Calculated properties

[HSE] beta-silicon nitride, B–Al complex (B_Si–Al_Si), charge -1, spin 1/2, about Cs symmetry, nucleus: Al with 4 N at 1.82 to 1.90 Å, part of the defect, 1.9 Å from the atom with the most spin (remark: the isotropic part lacks core polarization): smallest-magnitude principal component of A(²⁷Al) = -24.9 MHz, aluminum-27 A-tensor principal value ranked second by magnitude = -25.4 MHz, aluminum-27 A-tensor principal value with the largest magnitude = -26.2 MHz
[HISS] monoclinic HfO2 (P21/c), vacancy of O next to a vacancy of O, on the O site with 3 Hf neighbours at a mean 2.08 Å and the O site with 3 Hf neighbours at a mean 2.08 Å, net spin 1 μB at charge +3 and 0 μB at charge +2 (remark: the pair isn't bound at some charges; the host also self-traps holes; such values missed their lab check): vertical PL energy, valence band hole captured by the defect at q = +2 = 2.95 eV, vertical optical transition energy for hole ionization at q = +3 = 5.02 eV
[r²SCAN] N on Si's site near the interface of pseudomorphic Si0.5Ge0.5 on Si(001), 3.1 Å into the Si from interface 1 (remark: one site in one model; shallow levels aren't counted): energetically favoured charge state with EF at the top of the Si0.5Ge0.5 valence band = 0.00 e, charge state with the lowest formation energy for EF at the CBM of Si0.5Ge0.5 = -1 e
[r²SCAN] gallium zinc oxide (amorphous, 1 Ga per 5 Zn), 78 O atoms, non-defective cell, melt-quench realization 6 (remark: not checked against measurements; a learned potential made the glass): atom-to-atom spread (1σ) of the initial-state O 1s shift = 0.33 eV, minimum initial-state O 1s binding energy shift relative to the mean = -0.55 eV, ΔBE_max(O 1s) (initial-state approximation, referenced to the site average) = 0.97 eV
[HISS] wurtzite gallium nitride, Mg–Be complex (Mg_Ga–Be_Ga), spin state with total moment 1 μB for defect charge +1 and 0 μB for defect charge 0 (remark: one charge is never the lowest (negative U); the spin is unsure; such values missed their lab check): relaxation energy in charge state +1, from the equilibrium geometry of charge state 0 = 1.24 eV, Huang–Rhys factor S for relaxation in charge state +1 from the geometry of charge state 0 = 22, effective mode energy in charge state +1, one-dimensional +1/0 configuration coordinate = 53 meV, relaxation energy in charge state 0, from the equilibrium geometry of charge state +1 = 1.27 eV, Huang–Rhys factor S for relaxation in charge state 0 from the geometry of charge state +1 = 26, effective mode energy in charge state 0, one-dimensional +1/0 configuration coordinate = 47 meV
[r2SCAN ΔSCF] CuAu-I ordered In0.5Ga0.5As, Si–Be complex (Si_In–Be_Ga), In and Ga in alternate (001) planes (the real alloy is mostly random), charge 0, atom: Be with 4 As at 2.29 to 2.41 Å, part of the defect (remark: such values missed their lab check, which had only other elements; one k-point can split like atoms by about 0.3 eV): Be 1s binding energy minus that of beryllium substituting for gallium in charge state -1 = 0.33 eV
[rev-vdW-DF2] Sn in place of one Mo atom 0.1 Å below the Mo/Si-terminated tetragonal MoSi2(110) surface, Sn relaxes off the site (remark: this method missed its lab check on pure metals): E_f(Sn_Mo) with μ_Sn from solid α-Sn and μ_Mo from solid Mo = 1.24 eV, segregation energy ΔE_seg referenced to a like site 4.6 Å beneath the surface (negative values favour this site) = -4.20 eV
[r²SCAN] amorphous In-Ga-Zn oxide (In:Ga:Zn = 1:2:1), O atom (bonded to 1 In, 1 Ga and 1 Zn; 3.10 Å from the defect) at an O vacancy holding one H (charge +1; as H on metal; the missing O was bonded to 2 In, 1 Ga and 1 Zn; nearest metals Zn at 2.0 Å, In at 2.2 Å, In at 2.3 Å, Ga at 2.5 Å and In at 3.3 Å) (remark: not checked against measurements; a learned potential made the glass; without the cell's charged background, about 0.2 eV higher per unit of positive charge; with the core hole its sign may differ): initial-state chemical shift of the O 1s binding energy from its mean in the defect-free film = -0.29 eV, O 1s binding energy shift without final-state effects, relative to the same atom in the absence of the defect = -0.02 eV
[LAK on r2SCAN geometries] magnesium-doped InAlP2 (P-4m2) containing 6.8×10²⁰ cm⁻³ of substitutional Mg_Al (6.25% of that sublattice), chemically ordered alloy, periodic neutral impurities, r2SCAN lattice of the undoped host, spin-orbit coupling neglected (remark: not checked against measurements): E_VBM − EF (pristine host, rigid bands, equal hole concentration) = 0.201 eV, N(EF) of the undoped host with rigid bands at the same hole concentration = 7e+21 per eV per cm³
[HSE06-D3(BJ)//r2SCAN+rVV10] α-AlF3(01-12) at its fivefold site, ligand transfer F* + Si(CH3)3(NMe2) → NMe2* + SiF(CH3)3, which hands NMe2 to a top Al atom (originally bonded to 5 F), 1.92 nm² cell (remark: not checked against measurements): adsorption energy before reaction (negative if bound) = -1.34 eV, reaction energy before product desorption, relative to the separated reactants = -0.49 eV, reaction energy with the surface in its lowest-energy configuration found, separated reactants to separated products = 0.20 eV
[HSE] 2H-aluminum nitride, Os replacing Al (Os_Al), spin state with total moment 2 μB for defect charge -1 and 3 μB for defect charge -2 (remark: a lower electronic state was found; the carrier changes its orbital on the way; one vibration describes it poorly; such barriers missed their lab check, and real ones can be far lower): classical electron capture barrier at charge -1 from the configuration coordinate diagram = 0.02 eV, Marcus electron-capture barrier, q = -1 = 0.00 eV, Eb (Marcus), hole capture, q = -2 = 2.40 eV
[r²SCAN] In-Ga-Zn oxide (amorphous, 1:1:4 metal atomic ratio), Zn atom (bonded to 4 O; 3.17 Å from the defect) at interstitial H (charge -1; as H on metal; nearest metals Zn at 1.9 Å, In at 1.9 Å, Zn at 2.2 Å, Zn at 2.5 Å and Zn at 3.2 Å) (remark: such values missed their lab check; a learned potential made the glass; usually not the lowest form at this charge; includes a lasting rearrangement of the glass; the sign means little, as η is near 1): ⁶⁷Zn quadrupolar coupling constant C_Q = -14.9 MHz, electric field gradient asymmetry parameter = 0.92